First-principles data

formula  symmetry  case  measured  theory  remark  ε_s
Ga2SeTe2  Imm2  +1% biaxial strain in the (001) plane  -  r2SCAN meta-GGA  -  11.4
BeCdSe2  #8  -1.5% biaxial strain in the (010) plane  -  DFT (PBEsol)  -  9.9
AuSiAs  R3m  -3% uniaxial strain along [11-20]  -  r2SCAN meta-GGA  -  12.2
ZnTiTeO6  #149  -  -  r2SCAN meta-GGA  -  23.0
Mg5Se2Te3  I-4m2  -1.6% uniaxial strain along [001]  -  DFT (PBEsol)  -  7.9
Ba2SeH2  #164  at 2 GPa  -  DFT (PBEsol)  -  10.0
Mg2CdZnSe4  P3m1  -  -  DFT (PBEsol)  doubtful  8.9
LaY3In4O12  Pm  -  -  r2SCAN meta-GGA  -  28.0
Ba2CaPb3S6  #12  -  -  DFT (PBEsol)  -  30.2
wolframite-type ScTaO4  #13  -1% uniaxial strain along [100]  -  r2SCAN+D3(BJ)  -  21.7
Cs2AcLaTeS3  #6  on the lattice of Cs2AcLaSeS3  -  r2SCAN meta-GGA  -  11.6
ordered SrSe0.75Te0.25  #139  -  -  r2SCAN meta-GGA  -  11.2
Mg2Hg2SeS3  Pm  -  -  DFT (PBEsol)  doubtful  12.3
KAuF6  #148  on the lattice of RbAuF6  -  r2SCAN+D3(BJ)-ATM  -  6.2
Na6OSI2  #225  -  -  DFT (PBEsol)  -  10.7
KNaNb2O6  R3m  -  K0.5Na0.5NbO3 (alloy, perovskite, Amm2): static permittivity = 500 (ceramic, 298 K, hot pressed)  DFT (PBEsol)  -  60.6
RbYRuH6  #216  on the lattice of KYRuH6  -  r2SCAN meta-GGA  -  21.0
Na2CaCd2Te4  #12  -  -  DFT (PBEsol)  doubtful  17.8
K2CdTe2  Ibam  -  -  DFT (PBEsol)  -  9.6
two-layer pseudowollastonite (CaSiO3)  -  +2% biaxial strain in the (001) plane  unstrained CaSiO3 (α, C2/c): static permittivity = 6.82 (ceramic, microwave frequency)  r2SCAN meta-GGA  -  9.8
Mg2CdZnTe4  Cm  -  -  r2SCAN meta-GGA  -  8.8
KYSe2  #160  -  -  DFT (PBEsol)  -  12.6
CaPb3F8  #221  -  -  DFT (PBEsol)  -  19.5
MgZn2AsClI2  #6  -  -  r2SCAN meta-GGA  -  8.2